crystal & symmetry & functional & remark & density of states within about 0.4 eV of the Fermi energy [states/eV per atom] \\
\hline
Mg$_{5}$Sc$_{4}$ & I4/mmm, #139 & HISS & doubtful: the average over energy may be far from the value at the Fermi level itself, and can even change the other way & 0.666 \\